Calculated properties

Compound  Space group  System  Method  Remark  E$_a$ for Na diffusion (2% Na-site vacancies, DFT-corrected MLIP-MD) [eV]
NaTbCl$_4$  P$\bar{1}$  -  PET-OMat corrected by r2SCAN+rVV10, by classical dynamics  the mean slope of a curved Arrhenius plot  0.29
NaDyCl4  P2/c  element: Na, temperature: 600, vacancies: 2  PET-OMat corrected by r2SCAN+rVV10, by classical dynamics  -  0.33